First-principles data

HfO2/SiO2 on s-Si0.75Ge0.25(001) (pseudomorphic to Si), Si atom (bonded to 2 O at 1.63 to 1.66 Å and 2 Ge at 2.33 to 2.42 Å; 0.5 Å into the Si0.75Ge0.25 from the Si0.75Ge0.25/SiO2 interface at the channel's lower face) in a stack by r²SCAN ΔSCF on HSE06 geometries (remark: atoms' shifts narrowly missed their lab check; one small model of the interface; the alloy is an ordered stand-in; the frozen core made Si's shifts 12% too large in test molecules) → core-level Si 2p binding-energy shift (relative to the mean line inside the Si0.75Ge0.25) 1.92 eV
the gas-phase reaction HfI4 + Si(NH2)(OSiH3)3 → Hf(NHSi(OSiH3)3)I3 + HI, second reactant: a molecular model of an amino group on oxide; surface modeled: silicon oxynitride by ωB97X-D3(BJ) → H-I distance (new bond in the second product) 1.61 Å, H-I Mayer bond order (new bond in the second product) 0.99
gaseous CI3 by ωB97M-V//PBE0-D3(BJ) → ground-state spin multiplicity 2
the gas-phase reaction [AlMe2Cl]2 → 2 AlMe2Cl by a collision-limit estimate on PBE0-D3(BJ) (remark: not checked against measurements) → log10 of an upper bound on the high-pressure rate constant in s⁻¹ (200 °C) 4.8, log10 of an upper bound on the high-pressure rate constant in s⁻¹ (300 °C) 7.2, log10 of an upper bound on the high-pressure rate constant in s⁻¹ (400 °C) 8.9
an isolated pair of neutral Cl and As atoms, lowest electronic state found, classical scattering by the repulsive part of the potential, by centre-of-mass energy by scalar-relativistic Hartree-Fock (remark: not checked against measurements) → momentum-transfer cross section (at 100 eV) 3.75 Å², momentum-transfer cross section (at 300 eV) 2.15 Å², momentum-transfer cross section (at 1000 eV) 1.06 Å², momentum-transfer cross section (at 3000 eV) 0.508 Å²
the aqueous cleavage of the Si-O bond of SiH2(SiH3)-OH (a cluster model of silicon) by H3PO4, 3 further explicit waters, etchant at 1 mol/L, associative path by ωB97M-V/SMD//B3LYP-D4 (remark: this method missed its lab check; a structure keeps a stray imaginary mode) → Gibbs energy of the intermediate relative to the separated reactants (adduct, 25 °C) 26.6 kJ/mol
amorphous In-Ga-Zn-O (In:Ga:Zn = 1:1:2), Zn atom (neighbours O at 1.94, 1.98, 2.17 and 2.26 Å; nearest metal Ga at 2.72 Å; 2.15 Å from the defect) at an O vacancy (charge +1; the missing O was bonded to 1 In, 1 Ga and 2 Zn; nearest metals Zn at 2.2 Å, Ga at 2.3 Å, In at 2.5 Å, Zn at 2.7 Å and Zn at 2.9 Å) by HSE06 on r²SCAN geometries (remark: not checked against measurements; a learned potential made the glass; the isotropic part lacks core polarization; this form is never the stable one in HSE06) → isotropic ⁶⁷Zn hyperfine coupling 118 MHz, principal ⁶⁷Zn hyperfine value (smallest in size) 108 MHz, principal ⁶⁷Zn hyperfine value (middle in size) 115 MHz, principal ⁶⁷Zn hyperfine value (largest in size) 130 MHz
amorphous SiO2 functionalized with 4.1 Si-CH3 groups per square nanometer, reaction Ru(tmm)(CO)3 → RuC7H6O3(CH3)* (in which the surface's Si-C bond parts, with what it took from the surface in brackets; Ru(tmm)(CO)3 = tricarbonyl(trimethylenemethane)ruthenium), 1.45 nm² periodic slab, gas held at 10 Pa by transition-state theory on optB88-vdW//r²SCAN+rVV10 (remark: r2SCAN+rVV10 missed its lab check on sticking probabilities; may include the release of crowding strain; one patch of a glass that a learned potential made; the saddle may be that of another motion; the slab may have a lower form; with estimated vibrations) → log10 of the net rate per site in s⁻¹, ignoring competing reactions (150 °C) -31.8, log10 of the net rate per site in s⁻¹, ignoring competing reactions (250 °C) -25.4, log10 of the net rate per site in s⁻¹, ignoring competing reactions (350 °C) -21.0, log10 of the net rate per site in s⁻¹, ignoring competing reactions (450 °C) -17.8
one Br atom on free-standing graphene with a six-atom hole (one ring) whose 6 rim atoms are replaced by N by r²SCAN+rVV10 (remark: barely checked against measurements) → binding energy (at its deepest site, against the free atom, positive if bound) 0.54 eV, energy relative to ½ Br2 (at its deepest site) 0.62 eV
a Si dangling bond (backed by three Si) with added H near the interface of HfO2 on Si(001), 0.6 Å into the Si from interface 1, the upper (001) face of Si against HfO2 by HISS (remark: one site in one model; a nearby site is lower; a lower state of another sort isn't counted; a lower structure may be missing; the same calculation in HSE06 missed its lab check) → binding energy (positive if bound) relative to a free H atom (Fermi level at the VBM of Si) 3.19 eV
electron-induced loss of a singly charged bromine cation from gas-phase InBrI leaving neutral InI and 2 free electrons by r²SCAN-D4//ωB97X-D3(BJ) (remark: not checked against measurements) → thermochemical threshold energy at 0 K 13.58 eV
the transition state of the gas-phase reaction Ru(tmm)(CO)2 + Si(CH3)(OSiH3)3 → Ru(Si(OSiH3)3)(CH3)(tmm)(CO)2, singlet path; second reactant: a molecular model of a methyl; surface modeled: a low-k organosilicate; tmm: trimethylenemethane by ωB97X-D3(BJ) → Si-C distance (breaking bond) 1.97 Å, Si-C Mayer bond order (breaking bond) 0.79, Ru-Si distance (forming bond) 2.66 Å, Ru-Si Mayer bond order (forming bond) 0.36, Ru-C distance (forming bond) 2.38 Å, Ru-C Mayer bond order (forming bond) 0.36
free-standing HfO2 slab (parent phase: tetragonal P42/nmc, orientation: (001), cation layers: 6), indexed using lattice parameters 3.6, 3.6 and 5.2 Å, applied biaxial strain of -1.5%, nothing adsorbed by r²SCAN+rVV10 (remark: not checked against measurements) → in-plane stress along the cell's 4.97 Å edge (of the equally strained bulk crystal, positive if tensile) -10.03 GPa, in-plane stress perpendicular to the cell's 4.97 Å edge (of the equally strained bulk crystal, positive if tensile) -10.03 GPa, in-plane shear stress magnitude along the cell's 4.97 Å edge (of the equally strained bulk crystal) 0.04 GPa, surface stress along the cell's 4.97 Å edge (positive if tensile) 3.26 N/m, surface stress perpendicular to the cell's 4.97 Å edge (positive if tensile) 3.26 N/m, magnitude of the shear surface stress along the cell's 4.97 Å edge 6.29 N/m
second intermediate state on the reaction path for Ge–O bond rupture by H3PO4 in water-solvated Ge(OH)2F-OGe(OH)3 (cluster model for GeO2), 3 further explicit waters, etchant at 1 mol/L, associative path; at this point: adduct by B3LYP-D4/C-PCM → Ge-O distance (bond to the leaving group) 2.052 Å
amorphous In-Ga-Zn-O (In:Ga:Zn = 1:2:1), H atom (neighbours Zn at 1.70 Å (which has 4 O); nearest O at 2.33 and 2.47 Å) with the most spin in its sphere at interstitial H (charge 0; as H on metal; nearest metals Zn at 1.7 Å, Ga at 2.5 Å, Ga at 2.8 Å, Ga at 2.9 Å and In at 2.9 Å) by HSE06 on r²SCAN geometries (remark: a learned potential made the glass; this form is never the stable one in HSE06) → isotropic ¹H hyperfine coupling 1082 MHz, principal ¹H hyperfine value (smallest in size) 1080 MHz, principal ¹H hyperfine value (middle in size) 1082 MHz, principal ¹H hyperfine value (largest in size) 1084 MHz
fcc Ir(111)/Ir(111) interface with 12.1 × 10¹⁴ C atoms/cm² between the two sides, sequence from the lowest layer up, close-packed rows parallel, top and bottom leads aligned by r2SCAN (remark: an idealized interface; a lower structure may exist) → net Bader charge per area of the C -5.5 e/nm²